At the r²SCAN+U level, NiCr2ZrO6 (Pca21) shows a volume of 10.1 Å³ per atom. According to DFT (r2SCAN), the (211) surface of Fe4CoRh3 (Im-3m) has a surface energy of 2.38 J/m². According to r²SCAN+U+rVV10, SnHfCo₂O₆ (P2₁/c, #14) has a largest atomic moment of 2.60 μB, a magnetisation of 0.00 T and a lead of parallel spins over the best other order of -4 meV per magnetic atom. According to r²SCAN+rVV10, NH4CrCl3 (Cc) has a density of 2.37 g/cm³ and a cohesive energy of 3.38 eV/atom. At the r²SCAN+U level, CrLiB₂O₄F₂ (C2/c, #15) shows a net magnetic moment of 0.00 μB per atom. At the DFT (r2SCAN) level, NbAl₂O₅ (P-1, #2) shows a density of 4.17 g/cm³, an energy above competing phases of 75 meV/atom and a cohesive energy of 6.52 eV/atom. At the DFT (r2SCAN) level, the (100) surface of CrH₂ (I4/mmm, #139) shows a surface energy of 0.89 J/m². At the DFT (r2SCAN) level, the (100) surface of Mn5O8 (C2/m) shows a surface energy of 0.84 J/m². At the DFT (r2SCAN) level, Al2CO (Pna21) shows a bulk modulus of 165 GPa. At the DFT (r2SCAN) level, IrNi₂Fe₂ (C2/m, #12) shows a largest atomic moment of 3.18 μB, a magnetisation of 0.89 T, a size of the spin polarisation at Fermi level of 37 % and a lead of parallel spins over the best other order of -35 meV per magnetic atom. At the r²SCAN+U level, VCu₂O₃ (Amm2, #38) shows a largest atomic moment of 1.37 μB, a magnetisation of 0.18 T, a size of the spin polarisation at Fermi level of 93 % and a lead of parallel spins over the best other order of 11 meV per magnetic atom. At the r²SCAN+D4 level, SbAs (R-3m, #166) shows a shear modulus of 28 GPa and a Young's modulus of 68 GPa.